First-principles data

Q: What does vdW-DF-C09 give for orthorhombic CaIrIn2 in Cmcm (remark: doubtful: it includes the strain energy of another functional's geometry)?
A: The E_f is -0.43 eV atom⁻¹.

Q: What does GGA-PBEsol give for cubic RhPS in P213?
A: The E_f is -0.83 eV atom⁻¹.

Q: What does LDA give for monoclinic MnAu2Ag6 in C2/m (remark: doubtful: it includes the strain energy of another functional's geometry)?
A: The E_f is 0.10 eV atom⁻¹.

Q: What does PET-OMat-S+D3(BJ) (machine-learned potential) give for WMoS2Te2 in Pm?
A: The E_f is -0.53 eV atom⁻¹.

Q: What does LDA give for trigonal GaAl3N2P2 in P3m1 (remark: doubtful: it includes the strain energy of another functional's geometry)?
A: The E_f is -0.64 eV atom⁻¹.

Q: What does r²SCAN give for monoclinic SiGeC3 in Cm?
A: The E_f is 0.39 eV atom⁻¹.

Q: What does rev-vdW-DF2 give for monoclinic BiSb3Se2Te4 in Pm?
A: The E_f is -0.22 eV atom⁻¹.

Q: What does r2SCAN+rVV10 give for orthorhombic WMoSeTe3 in Pmn21?
A: The E_f is -0.31 eV atom⁻¹.

Task: estimate the GGA-PBEsol result for cubic Cr3MoFe16Rh4 in P-43m (remark: doubtful).
Answer: E_f 0.00 eV atom⁻¹

Task: estimate the r2SCAN-L result for Ba2Ag6In in P-3m1.
Answer: E_f -0.21 eV atom⁻¹

Q: What does GGA-PBEsol give for monoclinic LaYSc2Cu4O8 in C2/m (remark: doubtful: it relaxed to a cell whose proportions differ from the given one's by over 8%)?
A: The E_f is -2.31 eV atom⁻¹.

Task: estimate the optPBE-vdW result for rhombohedral Zr3TeSe2 in R32.
Answer: E_f -1.16 eV atom⁻¹

Task: estimate the HSE result for CdPbTa2O7 in Imma.
Answer: E_f -2.37 eV atom⁻¹

Q: What does SCAN+rVV10 give for monoclinic Tl4ZnHgSn2S8 in P2 (remark: doubtful: it includes the strain energy of another functional's geometry)?
A: The E_f is -0.47 eV atom⁻¹.

Q: What does PET-OMat-S (machine-learned potential) give for trigonal FeCo7Pd4 in P3m1?
A: The E_f is 0.07 eV atom⁻¹.

Q: What does GGA-PBEsol give for trigonal Cd2HgS3 in P3m1?
A: The E_f is -0.47 eV atom⁻¹.